crystal & symmetry & system & method & remark & result & expt. \\
\hline
Ti3Sn & Pm-3m & - & WC & doubtful & avg. Fermi velocity v$_F$ 1.933 10⁵ m/s & - \\
Al1 Ga1 In2 N4 & Ama2, no. 40 & - & DFT-PBE & - & theoretical density 5.888 g cm⁻³; avg. NN distance r$_{NN}$ 1.974 Å; cell parameter a 6.752 Å; b-axis lattice constant 6.767 Å; c-axis length 9.440 Å & - \\
ordered Sn$_{0.75}$Ge$_{0.25}$Se & Imma, no. 74 & - & WC & doubtful: it includes the strain energy of another functional's geometry & E$_{form}$ -0.4 eV per atom & - \\
Al1 B1 N2 & Amm2, no. 38 & at 1 GPa & rev-vdW-DF2 & - & cell parameter a 2.790 Å; b-axis lattice constant 5.991 Å; c-axis length 4.993 Å; theoretical density 2.619 g cm⁻³; avg. NN distance r$_{NN}$ 1.536 Å; shortest N nearest-neighbour distance 1.419 Å & - \\
Au1 Cs1 Te1 & Pmma, no. 51 & - & GW (G0W0 from LDA) & - & computed band gap 1.8 eV & - \\
WO2F & P4/mmm & - & PW91 & - & volume 15 Å³ per atom & - \\
Co2 Fe1 Sn3 & Cmmm, no. 65 & - & AM05 & - & total magnetic moment per atom 0.3 μ_B/atom & - \\
Al1 In1 O3 & R3c, no. 161 & +4.5% biaxial strain in the (0001) plane, other dimensions held & DFT-PBE & - & avg. NN distance r$_{NN}$ 2.008 Å; shortest O nearest-neighbour distance 1.960 Å; largest O–ligand distance in the first coordination shell 2.327 Å & - \\
B1 sodium bromide & - & +2% uniaxial strain along [001] & GW (G0W0 from PBE) & - & computed E$_g$ (direct) 6.380 eV & unstrained NaBr (NaCl structure, Fm-3m): band gap 7.5 eV \\
Br4 Ge3 P4 Zn3 & Imm2, no. 44 & - & DFT-PBE & - & volume 25 Å³ per atom & - \\
C4 Mo1 Nb1 W2 & Pmm2, no. 25 & on the lattice of CrW2NbC4 & WC & - & computed band gap 0.0 eV & - \\
Mo3 S4 Te4 W1 & Pm, no. 6 & -3% biaxial strain in the (001) plane & MS2 & - & reciprocal of the direction-averaged inverse hole effective mass 2.105 m_0 & - \\